r²SCAN+rVV10 predicts that PaSnSe$_3$ (P2$_1$/m, monoclinic) has a calculated band gap E$_g$ of 0.37 eV. r²SCAN+rVV10 predicts that trigonal RbHg2UCl6 (P-3m1, No. 164) has a calculated band gap E$_g$ of 1.69 eV.